When BeO4Se (phase not stated) is measured, the formation enthalpy is -884.6 kJ/mol (single crystal, 298.15 K, solution calorimetry). With r2SCAN, we obtain for BeO₄Se in I-4, tetragonal an E_f of -1.43 eV per atom.
Calculations on GaNa₂Pt in P6₃/mmc, hexagonal with r2SCAN+rVV10 yield a D_calc of 6.35 g/cm^3, a formation energy ΔEcp relative to the most competing phases of 33 meV/atom, a cohesive energy of the solid of 3.22 eV per atom and a DOS at EF of 0.34 per eV per atom.
With r2SCAN, we obtain for Cs₂NiTe₂ in Immm, orthorhombic a high-frequency dielectric constant ε∞ (r2SCAN) of 6.56.
Calculations on GeHfIr in P-62m, hexagonal with PBEsol yield a D_calc of 15.20 g/cm^3 and a DOS at EF of 0.62 per eV per atom.
Calculations on CoHMn₂O₆ in Pmn2₁, orthorhombic with r2SCAN+rVV10 yield a shear modulus of 146 GPa and a Young modulus of 358 GPa.
Calculations on CoCrNd₂O₆ in P2₁/c, monoclinic with r2SCAN (remark: 4f moments left out) yield a maximum magnetic moment on an individual atom of 2.35 μ_B, a magnetisation μ0M of 0.31 T and an energy of the lowest non-ferromagnetic order relative to the ferromagnetic state of 28 meV per magnetic atom.
Calculations on Cl₆NiV in R-3, rhombohedral with r2SCAN+U yield a net magnetic moment μ of 0.00 μB per atom.
Calculations on GeSc₃Y in I4/mmm, tetragonal with r2SCAN yield a D_calc of 4.12 g/cm^3, a formation energy ΔEcp relative to the most competing phases of 69 meV/atom, a cohesive energy of the solid of 4.46 eV per atom and a DOS at EF of 1.14 per eV per atom.
Calculations on CsMoF4 in P4/mmm with r2SCAN linear response, mean field yield a linear-response MFA antiferromagnetic transition temperature T_N of 358 K.
With r2SCAN+rVV10, we obtain for Hf₃S₃Se₂Te in Cm, monoclinic a calculated energy band gap of 0.86 eV.
With r2SCAN, we obtain for Mn3CN in Cmcm a maximum magnetic moment on an individual atom of 3.20 μ_B, a magnetisation μ0M of 0.00 T, an unsigned degree of spin polarisation at EF of 0.0 % and an energy of the lowest non-ferromagnetic order relative to the ferromagnetic state of -117.8 meV per magnetic atom.
With r2SCAN, we obtain for NiSb₆Ti₂ in I4/m, tetragonal a maximum magnetic moment on an individual atom of 0.49 μ_B, a magnetisation μ0M of 0.04 T, an unsigned degree of spin polarisation at EF of 9 % and an energy of the lowest non-ferromagnetic order relative to the ferromagnetic state of 6 meV per magnetic atom.
Calculations on AgF₆FeTl₂ in Fm-3m, cubic with r2SCAN yield a calculated energy band gap of 1.43 eV.
In the lab, Fe3O4 (Fd-3m) shows an ordered moment of 4 μB (powder, for Fe, 298 K, A (tetrahedral) site, room temperature uncertain). In the lab, Fe3O4 (spinel, Fd-3m) shows a saturation magnetisation of 0.6 T (298 K). With r2SCAN+rVV10, we obtain for Fe₃O₄ in Imma, orthorhombic a maximum magnetic moment on an individual atom of 3.61 μ_B, a magnetisation μ0M of 0.64 T, an unsigned degree of spin polarisation at EF of 100 % and an energy of the lowest non-ferromagnetic order relative to the ferromagnetic state of -253 meV per magnetic atom.
With r2SCAN, we obtain for CoNi₄O₈P in I-4m2, tetragonal (species: O2, start: crystal) (remark: the crystal is unstable) a ΔE for O₂ release of 1.95 eV per molecule.
With r2SCAN+U, we obtain for Li₅Mn₄O₁₀ in P1, triclinic a cell volume per atom of 8.8 A^3/atom.